Task: estimate the r²SCAN+D4 result for α-MoTe₂.
Answer: net moment 0.0 μB per atom

Task: estimate the DFT-PBEsol result for ReTcW₂ (space group Fm3̄m, cubic).
Answer: net moment 0.0 μB per atom

Task: estimate the r²SCAN+rVV10 result for InK₃Sn (space group Cmc2₁, orthorhombic).
Answer: net moment 0.0 μB per atom

Q: What does r²SCAN+rVV10 give for NdTe₂Tl (space group R3̄m, rhombohedral) (remark: 4f moments left out)?
A: The net moment is 0.0 μB per atom.

Q: What does DFT (r2SCAN) give for B₈Hf₃SnTi₂ (space group P6̄m2, hexagonal)?
A: The net moment is 0.0 μB per atom.

Q: What does DFT (r2SCAN) give for N₈Si₅Sr₂ (space group Cc, monoclinic)?
A: The net moment is 0.0 μB per atom.

Task: estimate the rev-vdW-DF2 result for PtRhSe₂ (space group R3m, rhombohedral).
Answer: net moment 0.0 μB per atom

Task: estimate the hybrid DFT (HSE06) result for HfIn₂O₅ (space group Pnma, orthorhombic).
Answer: net moment 0.0 μB per atom

Task: estimate the DFT (r2SCAN) result for AlAsO₅Si (space group P1̄, triclinic).
Answer: net moment 0.0 μB per atom

Task: estimate the DFT (r2SCAN) result for Al₂O₅Si (space group Cmc2₁, orthorhombic).
Answer: net moment 0.0 μB per atom

Q: What does r²SCAN+rVV10 give for GeLiNbO₅ (space group P2₁/c, monoclinic)?
A: The net moment is 0.0 μB per atom.

Q: What does DFT (r2SCAN) give for CsTi4Ge4Te4 (space group Cmmm)?
A: The net moment is 0.0 μB per atom.

Task: estimate the DFT (r2SCAN) result for HfO₁₆Po₇ (space group C2/c, monoclinic).
Answer: net moment 0.0 μB per atom

Task: estimate the r²SCAN+rVV10 result for Tl6Ti2O6S (space group C2/m).
Answer: net moment 0.0 μB per atom

Q: What does r²SCAN+U give for Cs₃MnO₄ (space group Pnma, orthorhombic) (remark: the magnetic order is undecided)?
A: The net moment is 0.0 μB per atom.

Task: estimate the DFT-PBEsol result for BiCo₂Y₅ (space group I4/mcm, tetragonal).
Answer: net moment 0.0 μB per atom